Simulation summary

* Mg8EuSr7O16 in #6: DFT-r2SCAN ρ 4.78 g cm⁻³, energy above the convex hull of competing phases 92 meV/atom, crystal binding energy relative to isolated atoms 5.19 eV/atom
* Ba3Ta4O12 in Im-3m: DFT-r2SCAN ρ 8.33 g cm⁻³, energy above the convex hull of competing phases 26 meV/atom, crystal binding energy relative to isolated atoms 7.00 eV/atom, density of states at the Fermi level 0.18 per eV per atom
* CaScMg7Sn in Cmcm: DFT-r2SCAN ρ 2.55 g cm⁻³, energy above the convex hull of competing phases 33 meV/atom, crystal binding energy relative to isolated atoms 2.32 eV/atom, density of states at the Fermi level 0.43 per eV per atom
* SnTi8Ge16O47 in #1: DFT-HSE06 ρ 4.27 g cm⁻³
* ordered Hf0.5Zr0.5O2 in #2: DFT-r2SCAN ρ 7.92 g cm⁻³, energy above the convex hull of competing phases 0 meV/atom, crystal binding energy relative to isolated atoms 7.67 eV/atom
* SnIrCo4Sc12 in #71: DFT-r2SCAN ρ 5.14 g cm⁻³, energy above the convex hull of competing phases 2 meV/atom, crystal binding energy relative to isolated atoms 4.72 eV/atom, density of states at the Fermi level 0.55 per eV per atom
* FeScSi2 in #55: DFT-r2SCAN ρ 4.59 g cm⁻³, energy above the convex hull of competing phases 39 meV/atom, crystal binding energy relative to isolated atoms 5.07 eV/atom, density of states at the Fermi level 0.45 per eV per atom; vs expt.: FeScSi2 (Cmce): density 4.52 g/cm³ (X-ray density, X-ray diffraction)
* MoNbN3 in #63: DFT-PBEsol ρ 7.25 g cm⁻³, energy above the convex hull of competing phases 220 meV/atom, density of states at the Fermi level 0.52 per eV per atom
* ThW2 in Fd-3m: DFT-r2SCAN ρ 15.84 g cm⁻³, energy above the convex hull of competing phases 235 meV/atom, crystal binding energy relative to isolated atoms 7.06 eV/atom, density of states at the Fermi level 0.75 per eV per atom
* SnTiO2F4 in #2: r²SCAN+rVV10 ρ 4.75 g cm⁻³, energy above the convex hull of competing phases 52 meV/atom, crystal binding energy relative to isolated atoms 5.14 eV/atom
* Pd2NiTe2 in #11: DFT-r2SCAN ρ 9.29 g cm⁻³, energy above the convex hull of competing phases 43 meV/atom, crystal binding energy relative to isolated atoms 3.75 eV/atom, density of states at the Fermi level 0.54 per eV per atom
* Ag16Cd7PdGe8S32 in P1: r²SCANh ρ 4.82 g cm⁻³, energy above the convex hull of competing phases 19 meV/atom
* ordered AlSb0.5As0.5 in #31: r²SCAN+rVV10 ρ 4.03 g cm⁻³, energy above the convex hull of competing phases 38 meV/atom, crystal binding energy relative to isolated atoms 3.72 eV/atom
* delta-tungsten mononitride: DFT-r2SCAN ρ 16.13 g cm⁻³, crystal binding energy relative to isolated atoms 6.53 eV/atom, density of states at the Fermi level 0.492 per eV per atom; vs expt.: density 15940 kg/m³ (hexagonal)
* Pd7Ni3 in #12: DFT-r2SCAN ρ 11.00 g cm⁻³, crystal binding energy relative to isolated atoms 4.25 eV/atom
* BaPdSe2 in Cmcm: DFT-r2SCAN ρ 5.80 g cm⁻³, energy above the convex hull of competing phases 24 meV/atom, crystal binding energy relative to isolated atoms 4.16 eV/atom